{"formula": "orthorhombic yttrium titanium sulfide YTiS3", "sg": "Cmcm, orthorhombic", "xc": "DFT (r2SCAN)", "calculated band-gap energy [eV]": 0.3}